According to HSE06, neutral interstitial scandium in tetragonal Sc2Rh5P2 (space group P4/mmm, #123) (36 atoms per supercell) has a density of states within about 0.4 eV of the Fermi level of 0.334 states/eV per atom.
At the PBEsol level, neutral interstitial sulfur in orthorhombic Sc3AsS2 (space group Immm, #71) (30 atoms per supercell) shows a density of states within about 0.4 eV of the Fermi level of 0.418 states/eV per atom.
According to rMS-RPBEl, tin-site antimony (next to 2 Ge, 1 Si and 1 Sn) in monoclinic Sn3Ge4Si5 (space group Cm, #8) (1 out of 6) has a density of states within about 0.4 eV of the Fermi level of 0.209 states/eV per atom.
According to rev-vdW-DF2, tellurium-site antimony (site 3 of 4) in trigonal NbMo2Se2Te4 (space group P3m1, #156) (1 out of 16) (remark: doubtful: the cells may differ in a second way, such as a distortion that only some of them made, so their differences needn't come from the stated change) has a density of states within about 0.4 eV of the Fermi level of 0.566 states/eV per atom.
According to PBEsol, orthorhombic In4Al2B2Sb7As (space group Imm2, #44) has a density of states within about 0.4 eV of the Fermi level of 0.156 states/eV per atom and an energy of mixing from In2AlBAs4 and In2AlBSb4 in the Amm2 structure of 42.29 meV/atom.
At the PBEsol level, zinc-site aluminum in monoclinic ordered Mg0.6Zn0.4 (space group C2/m, #12) (1 out of 12) shows a density of states within about 0.4 eV of the Fermi level of 0.319 states/eV per atom.
According to OFR2, a neutral Mo vacancy (3-fold site) in Zr2Mo2C3 (space group R3m) (28-atom cell) has a density of states within about 0.4 eV of the Fermi level of 0.504 states/eV per atom.
At the HSE06 level, a neutral ruthenium antisite on the germanium site in orthorhombic YRu2GeC (space group Cmcm, #63) (30 atoms per supercell) shows a density of states within about 0.4 eV of the Fermi level of 0.360 states/eV per atom.
According to vdW-DF2, zinc-site aluminum (next to 3 Pt and 5 Zn) in triclinic Ca3Pt4Zn7 (space group P-1, #2) (1 out of 14) has a density of states within about 0.4 eV of the Fermi level of 0.391 states/eV per atom.
According to HISS, chromium-site molybdenum in C11b Cr2Al (with 25% molybdenum) has a density of states within about 0.4 eV of the Fermi level of 0.402 states/eV per atom.
At the PBEsol level, triclinic Ca3RhZn3 (space group P-1, #2) shows a density of states within about 0.4 eV of the Fermi level of 0.601 states/eV per atom.
According to HSE06, Ti5Te4 (space group I4/m) has a density of states within about 0.4 eV of the Fermi level of 0.590 states/eV per atom.
At the WC level, germanium-site beryllium in tetragonal Hf2Ge (space group I4/mcm, #140) (with 12.5% beryllium) shows a density of states within about 0.4 eV of the Fermi level of 0.620 states/eV per atom.
At the r2SCAN level, tetragonal Sc4TiN4 (space group I4/m, #87) shows a density of states within about 0.4 eV of the Fermi level of 0.427 states/eV per atom.
At the HSE06 level, niobium-site molybdenum in WC-type NbN (space group P-6m2, #187) (with 5.56% molybdenum) shows a density of states within about 0.4 eV of the Fermi level of 0.065 states/eV per atom.
At the r2SCAN level, a neutral vacant aluminum site (site 1 of 5) in trigonal InAl5P4Sb2 (space group P3m1, #156) (48 atoms per supercell) shows a density of states within about 0.4 eV of the Fermi level of 0.178 states/eV per atom.
According to SOGGA, a neutral N interstitial in MgRh2Ni (space group I-4m2) (32-atom cell) (remark: doubtful: the average over energy may be far from the value at the Fermi level itself, and can even change the other way) has a density of states within about 0.4 eV of the Fermi level of 1.091 states/eV per atom.
According to TASK, a neutral In-on-Ag antisite in Zr5AgIn3 (space group P63/mcm) (36-atom cell) has a density of states within about 0.4 eV of the Fermi level of 0.755 states/eV per atom.
At the rVV10 level, silicon-site aluminum in 1T-SiTe2 (with 6.25% aluminum) shows a density of states within about 0.4 eV of the Fermi level of 0.561 states/eV per atom.
According to PBEsol, gallium-site tin in hexagonal Mg2Cu3Ga (space group P6_3/mmc, #194) (with 25% tin) (remark: doubtful) has a density of states within about 0.4 eV of the Fermi level of 0.282 states/eV per atom.
According to r2SCAN, Ba2Pd4SnSb3 (space group P-4m2) has a density of states within about 0.4 eV of the Fermi level of 0.500 states/eV per atom.
According to vdW-DF-C09, platinum-site silver in orthorhombic Mn3PtNi4 (space group Cmmm, #65) (1 out of 4) has a density of states within about 0.4 eV of the Fermi level of 0.993 states/eV per atom, a spin polarisation near the Fermi level of 21.71 %, a net spin moment of the cell of 51.02 μB and a largest spin moment on one atom of 3.563 μB.
At the PBEsol level, orthorhombic UPO4Cl (space group Cmcm, #63) (remark: doubtful) shows a density of states within about 0.4 eV of the Fermi level of 0.803 states/eV per atom and a spin polarisation near the Fermi level of 99.68 %.
According to HISS, a neutral vacant scandium site in cubic Sc2IrCo (space group Fm-3m, #225) (32 atoms per supercell) has a density of states within about 0.4 eV of the Fermi level of 0.379 states/eV per atom, a spin polarisation near the Fermi level of -37.28 % and a largest spin moment on one atom of 1.675 μB.